Calculated properties

According to r²SCAN+D3(BJ)+SOC, tetragonal ordered Mg0.5Cd0.5Te [I-42d, tetragonal] has a calculated band gap of 1.92 eV.
According to HSE06, the (11-20) face of rhombohedral Mg3Y4Bi [R-3m, rhombohedral] (10.6 Å thick layer) has a calculated band gap of 0.00 eV.
At the PBEsol level, the (100) face of tetragonal FePd3 [I4/mmm, tetragonal] (3.8 Å thick layer) shows a calculated band gap of 0.00 eV. In experiments on bulk FePd3 (Pm-3m), the band gap is 0 eV (a metal, no gap).
According to HSE12, the (100) face of triclinic ScSeS [P-1, triclinic] (11.2 Å thick layer) has a calculated band gap of 1.88 eV.
According to HSE06, monoclinic Sc10Sb5As3Se2 [Pm, monoclinic] has a calculated band gap of 0.00 eV.
At the TM level, hexagonal NbCr6SnGe5 [P-6m2, hexagonal] shows a calculated band gap of 0.00 eV.
According to HSE06, the (11-20) face of trigonal Ti2CoNi2Si4 [P3m1, trigonal] (5.8 Å thick layer) has a calculated band gap of 0.00 eV.
According to HISS, monoclinic Y2Sc2AlN5 [C2/m, monoclinic] has a calculated band gap of 1.84 eV.
According to OFR2, the (110) face of tetragonal Ca4ZnAl [P4/mmm, tetragonal] (13.0 Å thick layer) has a calculated band gap of 0.00 eV.
According to HSE06, the (010) face of orthorhombic Ba5Ca [Amm2, orthorhombic] (8.5 Å thick layer) has a calculated band gap of 0.00 eV.
According to GW (G₀W₀@r²SCAN), the (001) face of YLF (LiYF4) (8.0 Å thick layer) (remark: doubtful) has a calculated band gap of 11.25 eV. In the lab, bulk LiYF4 (scheelite, I41/a) shows a band gap of 10.0 eV.
At the HISS level, orthorhombic Bi2S2Se [Immm, orthorhombic] shows a calculated band gap of 1.34 eV.
According to GW (G₀W₀@HSE06), rhombohedral Cs3AlGa2Bi3H3 [R3, rhombohedral] has a calculated band gap of 0.75 eV.
At the r2SCAN level, hexagonal LiBeAs [P6_3mc, hexagonal] shows a calculated band gap of 1.73 eV.
According to HSE06, the (110) face of cubic NaReF6 [Fm-3m, cubic] (8.9 Å thick layer) has a calculated band gap of 1.29 eV.
According to HISS, monoclinic In5GaAs2Sb4 [C2, monoclinic] has a calculated band gap of 0.38 eV.